Au₂Mg₁₀Ba (space group Fmmm); r²SCAN; imaginary dielectric function ε2 (interband only) at 0.5 eV 145; imaginary dielectric function ε2 (interband only) at 0.75 eV 72; imaginary dielectric function ε2 (interband only) at 1 eV 39; imaginary dielectric function ε2 (interband only) at 1.25 eV 35; imaginary dielectric function ε2 (interband only) at 1.5 eV 27; imaginary dielectric function ε2 (interband only) at 2 eV 14
K3Al2Sb3 (space group Cmcm); r²SCAN+rVV10; volume per atom 33.9 Å³/atom
GaZn₄Cu₇ (space group P1̄); r²SCAN; NN Cu–Zn separation 2.54 Å; NN Cu–Ga separation 2.57 Å
Fe₁₅Mn₂La₂ (space group R3̄m); r²SCAN; formation energy 0.11 eV/atom